First-principles data

MoMnInC (P-3m1) by DFT (r2SCAN) -> magnetisation 0.51 T, spin polarisation at Fermi level -21 %
Hf6FeSn2 (P-62m) by DFT (r2SCAN) -> magnetisation 0.055 T, spin polarisation at Fermi level -11 %
CePtSn (P-62m) by DFT (r2SCAN) -> magnetisation 0.18 T, spin polarisation at Fermi level 33 %
Ti4CoPd3 (P4/mmm) by DFT (r2SCAN) -> magnetisation 0.079 T, spin polarisation at Fermi level 22 %
elpasolite CrF6K2Na by r2SCAN+U -> magnetisation 0.25 T
cobalt manganese iron sulfide CoMnFeS4 (P4122, #91) by DFT (r2SCAN) -> magnetisation 0.51 T, spin polarisation at Fermi level -20 %
Nb-Ni-Ru compound Nb2Ni3Ru3 (Pmmm, #47) by DFT (r2SCAN) -> magnetisation 0.059 T, spin polarisation at Fermi level 3 %
Ni-Ir compound NiIr2 (Pnma, #62) by DFT (r2SCAN) -> magnetisation 0.33 T, spin polarisation at Fermi level -2 %